Calculated properties

- monoclinic HfO2, Ta-Mg pair (Ta_Hf–Mg_Hf), charge -2, spin 1/2, about C1 symmetry, nucleus: Ta with 7 O at 1.98 to 2.25 Å, part of the defect and with the most spin: PBEsol on HSE06 geometries (remark: transition-metal guests' couplings missed their lab check; much of the isotropic part may be the PAW potential's error; the PAW potential made test molecules' isotropic parts too large; the orbital term is left out, and may be large; the isotropic part lacks core polarization) isotropic ¹⁸¹Ta hyperfine coupling a -251 MHz
- In-Ga-Zn oxide (amorphous, 3:2:1 metal atomic ratio), O atom (bonded to 2 In and 1 Ga; 2.63 Å from the defect) at an O vacancy (charge +2; the missing O was bonded to 4 In; nearest metals In at 2.3 Å, In at 2.4 Å, In at 2.6 Å, In at 2.7 Å and Ga at 3.3 Å): DFT (r2SCAN) (remark: not checked against measurements; a learned potential made the glass; the structure isn't a minimum in HSE06; without the cell's charged background, about 0.2 eV higher per unit of positive charge; with the core hole its sign may differ) initial-state O 1s binding-energy shift (relative to its element's mean in the defect-free film) 0.68 eV, initial-state O 1s binding-energy shift (relative to the same atom without the defect) 0.33 eV
- Ga-Zn-O in the amorphous phase (Ga:Zn at. ratio 2:1), Ga atom (bonded to 5 O at 1.86 to 2.10 Å), defect-free, quenched sample 3: DFT (r2SCAN) (remark: such values missed their lab check; a learned potential made the glass) quadrupole coupling C_Q of ⁷¹Ga 17.4 MHz, field-gradient asymmetry η 0.53
- β-Si3N4(0001) (NH2: 6.0 nm⁻², NH: 6.0 nm⁻²), band of the wag of NH2 bonded to Hf and Si (one mode per cell) at the reacting site after the step N-Hf(NH2)(NEtMe)2* + NH3 → N-Hf(NH2)2(NEtMe)* + HNEtMe (earlier: Hf(NEtMe)4 binds at N-H and loses NEtMe as HNEtMe, then NH3 replaces the grafted group's NEtMe with NH2, releasing HNEtMe), 1.5 nm² cell: DFT-PBEsol (remark: not checked against measurements; the product may have lower forms; rough, from few k-points) infrared intensity (per cell, summed over both in-plane directions) 240 km/mol
- In-Ga-Zn oxide (amorphous, 1:2:1 metal atomic ratio), In atom (neighbours O at 2.04, 2.12, 2.15, 2.17 and 2.19 Å; nearest metal Ga at 3.06 Å), defect-free, quenched sample 8: HSE06 ΔSCF on r2SCAN geometries (remark: not checked against measurements; a learned potential made the glass) core-level In 3d binding-energy shift (relative to its element's mean in the defect-free film) 0.41 eV
- clean rutile GeO2(110), ordered monolayer of the thiol C4H10S (R-SH → RS* + H*, R = butyl, H* on a surface anion), 2.8 molecules per nm², 1 per cell: rev-vdW-DF2 (remark: sensitive to the slab's thickness) number of gauche bonds in the tails 0 per cell, mean number of bonds to the surface 1 per molecule, bond length from the molecule's S to the surface's Ge 2.31 Å
- Si(OH)3-Si(OH)3 silicon cluster model with its Si-Si bond oxidized by H2O2 in aqueous solution, 3 further explicit waters, etchant at 1 mol/L, multistep oxidation: PBE0-D3(BJ)/SMD//B3LYP-D4 (remark: this method missed its lab check; in ωB97M-V/SMD it lies below a neighboring minimum, so is no barrier from that side) Gibbs energy of the first transition state relative to the separated reactants (Si-O forms and H transfer, 25 °C) 67.8 kJ/mol
- the gas-phase dissociative electron attachment e⁻ + BMe2(Me-amd) → BMe2⁻ + Me-amd, Me-amd: N,N'-dimethylacetamidinato: CCSD(T)//ωB97X-D3(BJ) (remark: not checked against measurements) thermochemical threshold energy at 0 K 5.00 eV
- the reactant complex of the gas-phase ligand exchange InF3 + SiH(CH3)3 → InHF2 + SiF(CH3)3, singlet: ωB97M-V//ωB97X-D3(BJ) (remark: not checked against measurements) enthalpy at 298 K relative to the separated reactants -67.3 kJ/mol
- the aqueous cleavage of the Sc-N bond of Sc(OH)F(H2O)-NHSc(OH)2(H2O) (a cluster model of ScN) by water, 3 further explicit waters, in pure water, hydrolysis: ωB97M-V/SMD//B3LYP-D4 (remark: this method missed its lab check; the change with temperature is unreliable; the metal has fewer neighbors than in many solids, so may react far more easily than its film; the metal may hold too few waters; ωB97M-V's barriers on metals are below measured ones; forms with a further bridge, which can be much lower, were left out) Gibbs energy barrier at 80 °C (largest rise from the reactants or any minimum reached first) 65.5 kJ/mol, log10 of the Eyring rate per bond in s⁻¹ (80 °C, in pure water) 3.2, Gibbs energy barrier at 160 °C (largest rise from the reactants or any minimum reached first) 71.7 kJ/mol, log10 of the Eyring rate per bond in s⁻¹ (160 °C, in pure water) 4.3
- amorphous Ga-Zn oxide (Ga:Zn = 1:2), O atom (of a hydroxyl; neighbours Ga at 1.91 Å (which has 4 O), Zn at 2.02 Å (4 O); H at 0.984 Å; 0.98 Å from the defect) at interstitial H (charge +1; as a hydroxyl; nearest metals Ga at 2.5 Å, Zn at 2.5 Å, Zn at 2.8 Å, Ga at 3.0 Å and Zn at 3.3 Å): r2SCAN with a full core hole (remark: such values missed their lab check; a learned potential made the glass; includes a lasting rearrangement of the glass) shift of the onset of the O K-edge absorption (relative to the same atom without the defect) 1.85 eV, shift of the centroid of the O K-edge absorption (relative to the same atom without the defect) 0.99 eV
- h-BN (P63/mmc), Mg-B pair (Mg_B–B_N), at the measured lattice, charge +1, atom: Mg with 5 N at 2.26 to 2.69 Å and 7 B at 2.30 to 2.68 Å, part of the defect: r2SCAN ΔSCF (remark: such values missed their lab check, which had only other elements; the frozen core may make Mg's shifts 10 to 20% too large; less sure, as charge may have moved towards the hole) core-level Mg 2p binding-energy shift (relative to Mg on B's site at charge -1) 4.90 eV, final-state (screening) part of the Mg 2p shift (relative to Mg on B's site at charge -1) -0.29 eV